Simulation summary

1. MnPtNi6 in P4/mmm: PBE average volume per atom 11.9 Å^3/atom